First-principles data

Within scalar-relativistic LDA, an isolated neutral F–Bi atom pair (lowest electronic state found, classical scattering, repulsive part of the potential, vs. center-of-mass energy) (remark: not checked against measurements) is found to have a momentum-transfer cross section (at 100 eV) of 3.50 Å², a momentum-transfer cross section (at 300 eV) of 2.15 Å², a momentum-transfer cross section (at 1000 eV) of 1.10 Å² and a momentum-transfer cross section (at 3000 eV) of 0.540 Å². an isolated neutral Cd–Lu atom pair (lowest electronic state found, classical scattering, repulsive part of the potential, vs. center-of-mass energy) was studied in scalar-relativistic ωB97M-V (remark: not checked against measurements), where its momentum-transfer cross section (at 100 eV) equals 5.26 Å², its momentum-transfer cross section (at 300 eV) equals 3.37 Å², its momentum-transfer cross section (at 1000 eV) equals 1.96 Å² and its momentum-transfer cross section (at 3000 eV) equals 1.11 Å². Within scalar-relativistic Hartree-Fock, an isolated pair of neutral Sn and W atoms (lowest electronic state found, classical scattering by the repulsive part of the potential, by centre-of-mass energy) (remark: not checked against measurements) is found to have a momentum-transfer cross section (at 100 eV) of 5.73 Å², a momentum-transfer cross section (at 300 eV) of 3.64 Å², a momentum-transfer cross section (at 1000 eV) of 2.07 Å² and a momentum-transfer cross section (at 3000 eV) of 1.17 Å². Within scalar-relativistic LDA, an isolated neutral Zn–Ir atom pair (lowest electronic state found, classical scattering, repulsive part of the potential, vs. center-of-mass energy) (remark: not checked against measurements) is found to have a momentum-transfer cross section (at 100 eV) of 4.38 Å², a momentum-transfer cross section (at 300 eV) of 2.85 Å², a momentum-transfer cross section (at 1000 eV) of 1.64 Å² and a momentum-transfer cross section (at 3000 eV) of 0.928 Å².